First-principles data

Compound & Symmetry & System & Theory & Result \\
\hline
Cd2Ba2SeS3O16 & #1 & - & MACE-MPA-0 (machine-learned potential) & bulk modulus K 43 GPa \\
Zn6S5Se & #146 & - & MACE-MPA-0 (machine-learned potential) & volume per atom 20.8 Å3/atom \\
Nb2V2CN3 & P3m1 & (11-20) surface, 4.3 Å film & r2SCAN meta-GGA & density of states N(E) averaged over approximately E_F ± 0.2 eV 0.717 states/eV per atom \\
(001) ScYMg surface & #129 & 13.8 Å thick film & r2SCAN meta-GGA & electron work function 2.81 eV \\